First-principles data

Calculations on ordered Sc₀.₅In₀.₅N in R3̄m (-2.4% biaxial strain parallel to (0001)) with PBEsol yield a perpendicular strain ε_⊥ along the (0001) normal of 1.390 %.
With PBEsol, we obtain for Al1 Ga2 In3 P6 in P31m (+2% biaxial strain parallel to (0001)) a perpendicular strain ε_⊥ along the (0001) normal of -0.952 %.
Calculations on HfSnSSe3 in P3m1 (+3% biaxial strain in the (0001) plane) with PBE+D3(BJ) yield a perpendicular strain ε_⊥ along the (0001) normal of -1.839 %.
Calculations on S1 Se3 Sn1 Zr1 in P3m1 (-1.2% biaxial strain parallel to (0001)) with r2SCAN+D3(BJ) yield a perpendicular strain ε_⊥ along the (0001) normal of 0.677 %.
Calculations on In1 Mo6 S8 in R3̄ (-0.75% biaxial strain parallel to (0001)) with PBEsol yield a perpendicular strain ε_⊥ along the (0001) normal of 0.946 %.
Calculations on C14 Laves phase NbFe₂ (-1.5% biaxial strain parallel to (0001)) with PBEsol (remark: doubtful) yield a perpendicular strain ε_⊥ along the (0001) normal of 1.110 %.
With PBE+D3(BJ), we obtain for 1T-hafnium disulphide in P3̄m1 (-3.6% biaxial strain parallel to (0001)) a perpendicular strain ε_⊥ along the (0001) normal of 1.190 %.
With PBE, we obtain for Ga2 N1 P1 in P3m1 (+1% biaxial strain parallel to (0001)) a perpendicular strain ε_⊥ along the (0001) normal of -0.430 %.
Calculations on HfZrTi2N4 in R3m (+2% biaxial strain in the (0001) plane) with PBE yield a perpendicular strain ε_⊥ along the (0001) normal of -1.487 %.
With PBE, we obtain for Ba2 S6 Ti1 V1 in P3̄m1 (-2% biaxial strain parallel to (0001)) a perpendicular strain ε_⊥ along the (0001) normal of 0.740 %.
With PBE, we obtain for Mg1 O6 Zn5 in R3 (+2% biaxial strain parallel to (0001)) a perpendicular strain ε_⊥ along the (0001) normal of -1.986 %.
Calculations on CdI2-type tin(IV) selenide (+2.4% biaxial strain parallel to (0001)) with PBE+D3(BJ) yield a perpendicular strain ε_⊥ along the (0001) normal of -3.063 %.
With PBE, we obtain for C5 Ti4 W1 in R3̄m (+1.6% biaxial strain parallel to (0001)) a perpendicular strain ε_⊥ along the (0001) normal of -0.929 %.
With PBEsol, we obtain for ordered Mg₀.₅Zn₀.₅O in P3m1 (-1% biaxial strain parallel to (0001)) a perpendicular strain ε_⊥ along the (0001) normal of 1.095 %.
Calculations on Hf5CN4 in R-3m (+2% biaxial strain in the (0001) plane) with PBEsol yield a perpendicular strain ε_⊥ along the (0001) normal of -1.474 %.
Calculations on B1 Ga1 P2 in R3m (+2% biaxial strain parallel to (0001)) with PBE yield a perpendicular strain ε_⊥ along the (0001) normal of -0.641 %.